r2SCAN-D4//ωB97X-D3(BJ) gives the gas-phase ligand exchange Rh(acac)(cod) + AlI3 → Rh(cod)I + Al(acac)I2 (acac: acetylacetonate, cod: 1,5-cyclooctadiene) (remark: not checked against measurements; a far lower saddle may exist) a transition-state enthalpy at 298 K (relative to the separated reactants, singlet path, step 1 of 2) of -28.7 kJ/mol.
ωB97M-V//ωB97X-D3(BJ) predicts that the gas-phase protolysis Ru(CH3)Cp(CO)2 + CH3OH → Ru(CH3O)Cp(CO)2 + CH4 (remark: this method missed its lab check on activation energies) has a transition-state enthalpy at 298 K (relative to the separated reactants, singlet path, step 2 of 2) of 67.4 kJ/mol.
PBE0-D3(BJ)//ωB97X-D3(BJ) predicts that RhH(CO)₄ + SiH₃N(CH₃)₂ → Rh(N(CH₃)₂)(CO)₄ + SiH₄ (ligand exchange, gas phase) (remark: not checked against measurements; DFT didn't confirm the whole path; part of the path wasn't followed, so the barrier may be higher) has a transition-state enthalpy at 298 K (relative to the separated reactants, singlet path) of 173.2 kJ/mol.
PW6B95-D3(BJ)//ωB97X-D3(BJ) predicts that the gas-phase ligand exchange Sc(Me-amd)Cp2 + SiH2Cl2 → ScCp2Cl + SiH2ClN(C(CH3)(NCH3))(CH3) (Me-amd: N,N'-dimethylacetamidinate) (remark: not checked against measurements) has a transition-state enthalpy at 298 K (relative to the separated reactants, singlet path, step 1 of 2) of -18.4 kJ/mol.
ωB97M-V//ωB97X-D3(BJ) predicts that the bimolecular oxidative-addition reaction between MoI₄(g) and N₂H₄(g) producing Mo(NH₂)₂I₄(g) (remark: this method missed its lab check on activation energies; DFT didn't confirm the whole path; spin-contaminated) has a transition-state enthalpy at 298 K (relative to the separated reactants, singlet path, step 1 of 2) of -12.2 kJ/mol.
ωB97M-V//ωB97X-D3(BJ) gives the gas-phase ligand exchange Ti(N(CH3)2)3Cp + AlH3 → TiH(N(CH3)2)3 + AlH2Cp (remark: not checked against measurements) a transition-state enthalpy at 298 K (relative to the separated reactants, singlet path, step 1 of 2) of 10.4 kJ/mol.
r2SCAN-D4//ωB97X-D3(BJ) predicts that the gas-phase ligand exchange NiCp(NO) + Al(CH3)3 → Ni(CH3)(NO) + Al(CH3)2Cp (remark: not checked against measurements; spin-contaminated) has a transition-state enthalpy at 298 K (relative to the separated reactants, singlet path, step 1 of 2) of 11.4 kJ/mol.
CCSD(T)//ωB97X-D3(BJ) predicts that the reaction of Ta(OH)₂I₃ with H₂O to form Ta(OH)₃I₂ and HI in the gas phase (remark: the same calculation in ωB97M-V missed its lab check on activation energies; its basis overbinds saddles with such heavy atoms, so the barrier is probably too low) has a transition-state enthalpy at 298 K (relative to the separated reactants, singlet path, step 2 of 2) of -16.3 kJ/mol.
PW6B95-D3(BJ)//ωB97X-D3(BJ) predicts that the gas-phase ligand-exchange reaction Co(CH₂CHCH₂)(CO)₃ + AlI₃ → CoI(CO)₃ + Al(CH₂CHCH₂)I₂ (remark: not checked against measurements) has a transition-state enthalpy at 298 K (relative to the separated reactants, singlet path, step 1 of 2) of 2.2 kJ/mol.
r2SCAN-D4//ωB97X-D3(BJ) predicts that the gas-phase reaction Ru(C2H5)Cp(CO)2 + Si(OH)(OSiH3)3 → Ru(OSi(OSiH3)3)Cp(CO)2 + C2H6 (second reactant: a molecular model of a lone silanol; surface modeled: silica) (remark: not checked against measurements; a lower saddle may exist) has a transition-state enthalpy at 298 K (relative to the separated reactants, singlet path, step 2 of 2) of 125.8 kJ/mol.
ωB97M-V//ωB97X-D3(BJ) predicts that the gas-phase ligand exchange Ni(CH2CHCH2)Cp + SiCl(CH3)3 → NiCpCl + Si(CH2CHCH2)(CH3)3 (remark: not checked against measurements; DFT didn't confirm the whole path; part of the path wasn't followed, so the barrier may be higher) has a transition-state enthalpy at 298 K (relative to the separated reactants, singlet path) of 140.6 kJ/mol.
ωB97M-V//ωB97X-D3(BJ) predicts that the gas-phase ligand-exchange reaction AlF₃ + BBr₃ → AlBrF₂ + BBr₂F (remark: not checked against measurements) has a transition-state enthalpy at 298 K (relative to the separated reactants, singlet path, step 2 of 2) of -76.2 kJ/mol.
r2SCAN-D4//ωB97X-D3(BJ) predicts that the gas-phase ligand exchange Ti(N(CH3)2)2Cl2 + SiH2Cl2 → Ti(N(CH3)2)Cl3 + SiH2ClN(CH3)2 (remark: not checked against measurements; a lower saddle may exist) has a transition-state enthalpy at 298 K (relative to the separated reactants, singlet path, step 2 of 2) of 20.0 kJ/mol.
r2SCAN-D4//ωB97X-D3(BJ) predicts that the gas-phase ligand exchange Ir(acac)(cod) + Al(CH3)3 → Ir(CH3)(cod) + Al(acac)(CH3)2 (acac: acetylacetonate, cod: 1,5-cyclooctadiene) (remark: not checked against measurements; a lower saddle may exist) has a transition-state enthalpy at 298 K (relative to the separated reactants, singlet path, step 2 of 2) of -93.2 kJ/mol.